Calculated properties

Calculations on Na₂LaYSe₄ in P2/m with r2SCAN0 yield a calculated band gap Eg of 3.78 eV.
With vdW-DF-cx, we obtain for In₄Al₃N₂Sb₅ in R3m a calculated band gap Eg of 0.00 eV.